{"compound": "orthorhombic I4Nb", "space_group": "Cmc2_1", "method": "rev-vdW-DF2", "d_min(I-Nb) [angstrom]": 2.717, "minimum Nb-Nb distance [angstrom]": 3.291}